Calculated properties

Task: estimate the r²SCAN shifted to the HSE06 gap result for olivine lithium tetrabromozincate.
Answer: direct optical absorption onset E_onset at 1 μm⁻¹ 5.18 eV, theoretical optical absorption onset relative to E_g 0.03 eV, direct optical absorption onset E_onset at 10 μm⁻¹ 5.66 eV, direct optical absorption coefficient α at λ = 589 nm 0.00 per μm and photovoltaic efficiency limit of a 0.5 μm film from direct optical transitions 0.0 %